Calculated properties

crystal, theory, remark, result
"body-centered tetragonal In(110) on a FeB-type ZrGe(001) substrate, coincidence cell 2", r2SCAN+rVV10, -, work of separation W_sep 1.60 J m⁻²; shortest interfacial contact distance 2.81 Å; work function of In minus that of ZrGe 0.391 eV
tetragonal Ca4Sb2O(001) on a tetragonal YPO4(110) substrate, r2SCAN+rVV10, -, work of separation W_sep 0.501 J m⁻²; shortest interfacial contact distance 2.38 Å; interfacial dipole energy 0.0932 eV
tetragonal FeGa3(111) on a hexagonal MoSe2(0001) substrate, r2SCAN+rVV10, -, work of separation W_sep 0.612 J m⁻²; shortest interfacial contact distance 2.52 Å; interfacial dipole energy -0.184 eV
interface between Rh(111) and WO3(010) (monoclinic tungsten trioxide structure), r2SCAN+rVV10, this method failed a lab check: a work of adhesion's change between two substrates, work of separation W_sep 0.800 J m⁻²; work of adhesion (capped at twice the metal surface energy) 0.801 J m⁻²; contact angle (CA) 134 °
I-42d AgAlTe2(101) on P63/mmc SrAgP(0001), r2SCAN+rVV10, -, work of separation W_sep 1.03 J m⁻²; shortest interfacial contact distance 2.51 Å; interfacial dipole energy 1.84 eV
fcc Ni(100) on a cubic HfN(100) substrate, r2SCAN+rVV10, -, work of separation W_sep 3.47 J m⁻²; shortest interfacial contact distance 2.10 Å; work function of Ni minus that of HfN 2.77 eV
orthorhombic CuTe(001) on a zinc-blende ZnTe(110) substrate, r2SCAN+rVV10, this method failed a lab check: work of separation, work of separation W_sep 0.188 J m⁻²
α-BaCu2S2(100) on a TiO2(101) [I41/amd] substrate, r2SCAN+rVV10, -, work of separation W_sep 0.982 J m⁻²; shortest interfacial contact distance 2.34 Å; interfacial dipole energy -1.71 eV
orthorhombic SrCaSi(100) on an orthorhombic BeSiN2(010) substrate, r2SCAN+rVV10, -, work of separation W_sep 1.59 J m⁻²; shortest interfacial contact distance 2.37 Å; interfacial dipole energy -2.14 eV
tetragonal Ba2ZrO4(001) on a tetragonal Sr2TiO4(001) substrate, r2SCAN+rVV10, -, work of separation W_sep 0.699 J m⁻²; shortest interfacial contact distance 2.56 Å; interfacial dipole energy -0.162 eV
P42/nmc ZrO2(100) on R-3c LaAlO3(01-12), r2SCAN+rVV10, -, work of separation W_sep 1.86 J m⁻²; shortest interfacial contact distance 1.98 Å; interfacial dipole energy 1.52 eV
fcc Pt(111) on an orthorhombic Ta3S2(010) substrate, r2SCAN+rVV10, -, work of separation W_sep 1.41 J m⁻²; shortest interfacial contact distance 2.27 Å; work function of Pt minus that of Ta3S2 0.847 eV
cubic NaBr(100) on a trigonal Te(10-10) substrate, r2SCAN+rVV10, -, work of separation W_sep 0.192 J m⁻²; shortest interfacial contact distance 3.54 Å; interfacial dipole energy -0.0729 eV
tetragonal Ca4As2O(001) on a cubic CaF2(111) substrate, r2SCAN+rVV10, -, work of separation W_sep 0.579 J m⁻²; shortest interfacial contact distance 2.26 Å; interfacial dipole energy 0.523 eV
orthorhombic Co2Si(100) on an orthorhombic OsAs2(010) substrate, r2SCAN+rVV10, this method failed a lab check: work of separation, work of separation W_sep 3.14 J m⁻²
"cubic PtSn2(110) on an orthorhombic LaScO3(001) substrate, coincidence cell 2", r2SCAN+rVV10, this method failed a lab check: work of separation, work of separation W_sep 0.807 J m⁻²
"Pm-3m LaPd3(100) on Fm-3m TaN(100), fit 2", r2SCAN+rVV10, -, work of separation W_sep 2.68 J m⁻²; shortest interfacial contact distance 2.21 Å; work function of LaPd3 minus that of TaN 1.80 eV
Fm-3m TiN(100) on R-3m SnSb2Te4(0001), r2SCAN+rVV10, this method failed a lab check: work of separation, work of separation W_sep 0.589 J m⁻²
rhombohedral Y6WO12(01-12) on an orthorhombic Ag3PS4(110) substrate, r2SCAN+rVV10, -, work of separation W_sep 0.791 J m⁻²; shortest interfacial contact distance 2.09 Å; interfacial dipole energy -0.939 eV
"monoclinic TaSb2(10-1) on a fcc Cu(110) substrate, coincidence cell 4", r2SCAN+rVV10, -, work of separation W_sep 1.90 J m⁻²; shortest interfacial contact distance 2.45 Å; work function of TaSb2 minus that of Cu 0.372 eV
Im-3m Nb(110) on F-43m ZnTe(110), r2SCAN+rVV10, this method failed a lab check: work of separation, work of separation W_sep 1.91 J m⁻²
P6/mmm YB2(10-11) on P63/mcm Y5Si3(10-10), r2SCAN+rVV10, -, work of separation W_sep 2.36 J m⁻²; shortest interfacial contact distance 2.02 Å; work function of YB2 minus that of Y5Si3 -1.07 eV
cubic CaF2(111) on a β-Mg2Si(111) substrate, r2SCAN+rVV10, -, work of separation W_sep 0.498 J m⁻²; shortest interfacial contact distance 2.04 Å; interfacial dipole energy -0.883 eV
"cubic KCl(110) on a TiO2(110) [P42/mnm] substrate, coincidence cell 2", r2SCAN+rVV10, -, work of separation W_sep 0.575 J m⁻²; shortest interfacial contact distance 2.42 Å; interfacial dipole energy -1.75 eV
orthorhombic SrHfO3(010) on an orthorhombic YCuS2(100) substrate, r2SCAN+rVV10, -, work of separation W_sep 1.18 J m⁻²; shortest interfacial contact distance 2.30 Å; interfacial dipole energy -1.92 eV
rhombohedral CdCN2(11-20) on a perovskite YScO3(001) substrate, r2SCAN+rVV10, -, work of separation W_sep 1.40 J m⁻²; shortest interfacial contact distance 2.09 Å; interfacial dipole energy -0.634 eV
orthorhombic Y3TaO7(010) on a HfO2(010) [Pbca] substrate, r2SCAN+rVV10, -, work of separation W_sep 1.80 J m⁻²; shortest interfacial contact distance 1.99 Å; interfacial dipole energy 0.267 eV
TaN(10-11) [P-6m2] on a β-ZrMo2O8(001) substrate, r2SCAN+rVV10, this method failed a lab check: work of separation, work of separation W_sep 3.57 J m⁻²
CsCl-type HoHg(110) on a monoclinic SrNb2O6(101) substrate, r2SCAN+rVV10, this method failed a lab check: work of separation, work of separation W_sep 2.16 J m⁻²
cubic GaAs(100) on a tetragonal Ba2HfS4(001) substrate, r2SCAN+rVV10, -, work of separation W_sep 0.546 J m⁻²; shortest interfacial contact distance 2.38 Å; interfacial dipole energy 1.91 eV
rhombohedral SrZrN2(10-14) on a cubic Rb2PbCl6(110) substrate, r2SCAN+rVV10, -, work of separation W_sep 1.01 J m⁻²; shortest interfacial contact distance 2.74 Å; interfacial dipole energy -3.07 eV
hexagonal NbN(10-12) on a fcc Rh(100) substrate, r2SCAN+rVV10, -, work of separation W_sep 5.37 J m⁻²; shortest interfacial contact distance 2.40 Å; work function of NbN minus that of Rh -1.13 eV